Simulation summary

non-crystalline InGaZnO₄ formed by cooling at 3 kelvin per picosecond, O atom (bonded to 1 In, 1 Ga and 1 Zn; 2.79 Å from the defect) at an O vacancy holding one H (charge +1; as H on metal; the missing O was bonded to 1 In, 1 Ga and 2 Zn; nearest metals Zn at 1.7 Å, Zn at 1.8 Å, Ga at 2.1 Å, In at 3.0 Å and Zn at 3.2 Å) by r²SCAN (remark: such values missed their lab check; a learned potential made the glass; includes a lasting rearrangement of the glass; the sign means little, as η is near 1) => oxygen-17 quadrupolar coupling C_Q 5.38 MHz, ηQ 0.99
indium gallium oxide (amorphous, 1 In per 2 Ga), In atom (bonded to 5 O at 2.09 to 2.21 Å), defect-free, quenched sample 2 by HSE06 on r2SCAN geometries (remark: such values missed their lab check, which had only other elements; a learned potential made the glass) => C_Q(¹¹⁵In) 131 MHz
ZrO₂:Y (Pca2₁, 6.25% cation-site substitution, 1.56% of O sites vacant for charge balance), (001) film at -1% biaxial strain, one quasi-random Zr30Y2O63 cell, uniform polarization reversal with the polar and spacer layers swapping roles by r2SCAN+rVV10 => mean anion displacement relative to the cations 0.537 Å, anion effective charge Z_eff averaged over its displacement -2.01 e
CsCl-type NiAl, copper-for-aluminum substitution (Cu_Al) by PBEsol (remark: not checked against measurements) => relaxation volume -2.0 Å^3, biaxial strain coefficient of the formation energy, (001) plane, tensile strain positive 15 meV/%, slope of defect formation energy vs. axial tensile strain, uniaxial stress in the [100] direction 5 meV/%
MFM capacitor at V = 0 (film: Pca21 Hf₀.₅Zr₀.₅O₂ (111), both electrodes: Ru (0001)), 6 cation planes thick, ordered alloy, hcp Ru strained to fit the film, abrupt single-domain model, polarization counted from cubic fluorite, with 1/2 O removed and 1/2 N added for each outermost cation at its top interface, polarized toward the top interface, planes counted from the interface that the polarization points away from by r2SCAN+rVV10 (remark: not checked against measurements) => PDOS of cation plane 1 at the Fermi level 0.084 per eV per cation, PDOS of cation plane 2 at the Fermi level 0.0049 per eV per cation, PDOS of cation plane 3 at the Fermi level 0.00026 per eV per cation, PDOS of cation plane 4 at the Fermi level 0.00027 per eV per cation, PDOS of cation plane 5 at the Fermi level 0.0060 per eV per cation, PDOS of cation plane 6 at the Fermi level 0.095 per eV per cation
gas-phase dissociation AcOtBu → (CH3)3COC(O)CH2 + H, parent molecule: tert-butyl acetate by ωB97M-V//ωB97X-D3(BJ) (remark: not checked against measurements) => D_0 4.19 eV
Ru (P6₃/mmc), Ti_Ru–Ti_Ru defect pair, 96-site supercell by r²SCAN (remark: this method missed its lab check on indium's pairs in Cu and Ag) => Eb of the most stable configuration found (Eb > 0 for attraction) -0.012 eV
fluorosilicate glass (SiOF) with 7% F (modelled as Si36F8O68), reaction Si-F + H2 → Si-H + HF of one molecule with one Si-F bond, at one 1.58 Å bond picked as typical, with the attacked Si bonded to F at 1.58, O at 1.60, O at 1.61 and O at 1.61 Å, and the leaving F to 1 Si by r2SCAN+rVV10 (remark: this method missed its lab check on reaction energies; the glass is a bond-switching model) => reaction energy (relative to the gas-phase molecule and pristine glass, by-product in the gas phase, negative if exothermic) 1.50 eV
H atom loss from gaseous SnH₃(SiH₃) to form SnH₂(SiH₃) by r2SCAN-D4//ωB97X-D3(BJ) (remark: not checked against measurements) => D_0 3.03 eV
[WO₂(C₂H₃O₂)(OH)₂(H₂O)]⁻(aq), distorted octahedral, singlet, ligand bound by 1 carboxyl O; ligand, in any protonation state: acetate by B3LYP-D4/C-PCM with no outer waters => max. harmonic vib. freq. 3798 cm⁻¹
gaseous ZrH2F2, name: difluorodihydridozirconium by ωB97X-D3(BJ) => ZPVE 0.432 eV, lowest harmonic frequency 164 cm⁻¹, ω_max (harmonic) 1760 cm⁻¹
Au atom inserted into amorphous Ti₄₂Si₈N₅₀, relaxed from the largest voids, mean over sites by RPBE on r2SCAN geometries (remark: not checked against measurements; a learned potential made the glass; the glass settled further at some sites) => solution energy relative to bulk Au 0.73 eV
the gas-phase reaction Sr(OiPr)2 → SrH(OiPr) + Me2CO by CCSD(T)//PBE0-D3(BJ) (remark: not checked against measurements) => 298 K reaction enthalpy 216.9 kJ mol⁻¹
gallium zinc oxide (amorphous, 1 Ga per 2 Zn), O atom (neighbours Ga at 1.83 Å (which has 4 O), Ga at 1.94 Å (5 O), Zn at 2.05 Å (5 O); H at 2.29 Å; 2.29 Å from the defect) at interstitial H (charge 0; as H on metal; nearest metals Zn at 1.7 Å, Ga at 1.9 Å, Ga at 2.7 Å, Zn at 2.9 Å and Ga at 2.9 Å) by HSE06 on r2SCAN geometries (remark: a learned potential made the glass; the structure isn't a minimum in HSE06; this form is never the stable one in HSE06) => s-like net spin within the atom's PAW radius 0.004 electrons, p-orbital spin population in the atom's PAW sphere 0.104 electrons
gas-phase reaction V(NtBu)(OEt)3 → V(NtBu)(OEt)2 + OEt by a collision-limit estimate on CCSD(T)//PBE0-D3(BJ) (remark: not checked against measurements) => log10 of an upper bound on the high-pressure rate constant in s⁻¹ at 200 °C -19.5, log10 of an upper bound on the high-pressure rate constant in s⁻¹ at 300 °C -12.3, log10 of an upper bound on the high-pressure rate constant in s⁻¹ at 400 °C -7.2
normal Si-O bond near the interface of a-La₂O₃ on a-SiO₂, 2.7 Å into the amorphous SiO2 from interface 1, total charge 0, reaction: Si-O + a free H atom → Si• + H-O by r2SCAN + transition-state theory with a kT/h prefactor (remark: one path at one site in one model; an end point may not be fully relaxed; may include a change elsewhere in the stack; more than one step, with one saddle converged; not checked against measurements) => base-10 logarithm of the reverse rate constant (s⁻¹) including zero-point energy at 125 °C 9.3, base-10 logarithm of the reverse rate constant (s⁻¹) including zero-point energy at 400 °C 11.0
indium zinc oxide (amorphous, 1 In per 1 Zn), Zn atom (bonded to 5 O; 3.58 Å from the defect) at an O vacancy (charge 0; the missing O was bonded to 4 In; nearest metals In at 1.9 Å, In at 2.1 Å, In at 2.2 Å, In at 2.4 Å and Zn at 3.5 Å) by HSE06 on r2SCAN geometries (remark: such values missed their lab check; a learned potential made the glass; it may ionize in a larger cell) => ⁶⁷Zn quadrupolar coupling constant C_Q -12.2 MHz
trigonal Te (P3121), B on Te's site by r2SCAN+rVV10 with HSE06 band edges (remark: a further charge may be stable; a charge may not be stable; this method missed its lab check) => highest thermodynamically stable charge state -1 e, lowest value of q among the stable charge states -3 e
Fe in place of In close to the boundary between an amorphous Al₂O₃ film and the underlying bixbyite-structure In₂O₃(001), 3.7 Å into the bixbyite In2O3 from interface 1 by HSE06 (remark: one site in one model; this method missed its lab check) => ε(+1/0) relative to the valence band maximum of bixbyite In₂O₃ 0.53 eV
gaseous InH2(NMe3), name: dihydrido(trimethylamine)indium by ωB97M-V//ωB97X-D3(BJ) => In 5p character of the vertically ionized orbital 55 %, In 5s character of the vertically ionized orbital 21 %, H 1s character of the vertically ionized orbital 15 %, portion of the vertically ionised orbital falling outside the shells occupied in the free atoms 7 %, rms radius of the orbital vacated by ionization without geometry relaxation 1.9 Å
atomic Cl adsorbed on a free monolayer of WSe2, coverage 0.66 per nm² by HSE06-D3//r2SCAN+rVV10 (remark: not checked against measurements) => adsorption energy E_ads (negative = exothermic) -0.95 eV, E(adsorbate/surface) − E(surface) − ½E(Cl₂) 0.36 eV
Ga-Sb bond breaking by HCl(aq) in GaSb modeled as a GaCl₂(H₂O)-SbH₂ cluster, 3 further explicit waters, etchant at 1 mol/L, its parts already together, an alternative to the lowest path found, direct path with no adduct by PBE0-D3(BJ)/SMD//B3LYP-D4 (remark: this method missed its lab check; the metal has fewer neighbors than in many solids, so may react far more easily than its film; the metal may hold too few waters; ωB97M-V's barriers on metals are below measured ones) => ΔG‡(25 °C, largest rise from reactants or any earlier minimum) 74.6 kJ mol⁻¹
gas-phase dissociation HfCp2Me → HfCpMe + Cp by PBE0-D3(BJ)//ωB97X-D3(BJ) (remark: not checked against measurements) => D_0 4.68 eV
TiAlN₂ (I4₁/amd), cobalt–vacancy pair moving on the nitrogen sublattice, an ordered alloy by r²SCAN (remark: this method missed its lab check; a lower path may be missing; diffusion in real samples may be far faster) => equilibrium-vacancy diffusion activation energy with the chemical potential set by N₂ 6.60 eV
FeSi-type RuSi, tellurium-for-silicon substitution (Te_Si) by HSE06 (remark: a further charge may be stable; this method missed its lab check) => highest thermodynamically stable charge state 2 e, lowest value of q among the stable charge states 0.00 e
cubic In₂O₃, lithium-for-indium substitution (Li_In), charge -2, C2 symmetry, atom: the defect's Li, with 6 O as neighbours by RPBE at r2SCAN's lattice => highest single-atom vibrational wavenumber with all other atoms frozen 330 cm⁻¹
[NbO(OH)(H₂O)₄]2+ in water, distorted octahedral, singlet by ωB97M-V/SMD//B3LYP-D4 with no outer waters => HOMO energy -11.981 eV, E_LUMO (possibly a diffuse state) -0.304 eV, implicit solvation energy -1051.1 kJ mol⁻¹, dipole moment in the center-of-mass frame 15.85 D
isolated neutral Sc–Xe diatomic system, lowest electronic state found, head-on collision, by centre-of-mass energy by scalar-relativistic LDA (remark: not checked against measurements) => distance of closest approach at 1000 eV 0.611 Å, distance of closest approach at 3000 eV 0.4239 Å
indium zinc oxide (amorphous, 1 In per 3 Zn), In atom (with a share of the trapped electrons; neighbours O at 2.12, 2.15 and 2.16 Å; nearest metal Zn at 3.12 Å; 3.01 Å from the defect) at interstitial H (charge -1; as a hydroxyl; nearest metals Zn at 2.6 Å, In at 2.7 Å, In at 2.8 Å, Zn at 2.9 Å and Zn at 2.9 Å) by r²SCAN (remark: such values missed their lab check, which had only other elements; a learned potential made the glass; it may ionize in a larger cell; metals trap two of the electrons, and in HSE06 such forms are almost never as stable as charge +1) => C_Q(¹¹⁵In) 240 MHz, ηQ 0.64
Al(CH₃)₂Cl(a) → Al(CH₃)₂(a) + Cl(a) on the Al-terminated (110) face of Al₃Ti by RPBE//rev-vdW-DF2 (remark: this method puts whole depositions too far uphill; an adsorbate has partly split) => energy of reaction with all species adsorbed separately -0.16 eV
gas-phase dissociative electron attachment e⁻ + ScCl3(NHMe2) → ScCl2(NHMe2)⁻ + Cl by B2GP-PLYP-D3(BJ)//ωB97X-D3(BJ) (remark: not checked against measurements; a ground state's spin is unsure) => thermodynamic threshold energy at 0 K 5.29 eV
Lu₂AlSi₂ (Immm), r2SCAN structure, axes a < b < c by LAK + Boltzmann transport with a constant mean free path (remark: not checked against measurements) => transverse Lorentz-force magnetoresistance Δρ/ρ (mean over three axes, B × MFP = 100 T nm) 1.4 %, transverse Lorentz-force magnetoresistance Δρ/ρ (mean over three axes, B × MFP = 1000 T nm) 37 %, longitudinal orbital magnetoresistance Δρ/ρ at Bℓ = 100 T nm, averaged over three axes 0.61 %, longitudinal orbital magnetoresistance Δρ/ρ at Bℓ = 1000 T nm, averaged over three axes 13 %